Simulation summary

monoclinic hafnium dioxide (space group P21/c), interstitial F atom (F_i) by hybrid DFT (HSE06) (remark: F_i(+1) can rearrange into a lower defect; F_i can rearrange into a lower defect) → total spin moment for q = +1 2 Bohr magnetons